Calculated properties

## O⁻ production by DEA to gas-phase NbO₂Br with NbOBr as the neutral fragment
CCSD(T)//ωB97X-D3(BJ) results
remark: not checked against measurements; some of this molecule's thresholds have a large triples correction
0 K thermochemical threshold energy: 5.48 eV

## Ru (ruthenium) in P6₃/mmc, substitutional V on the Ru site at the maximum of the generalized stacking fault energy (GSFE) curve for 1/3[1̄21̄0] slip on the (101̄0) plane
RPBE on r2SCAN geometries results
remark: not checked against measurements; the reference site may not be converged
ΔE_seg (site adjacent to the fault plane, nearest position, negative = segregation favored): -0.128 eV
E_seg at the most stable site near the fault, negative for binding: -0.235 eV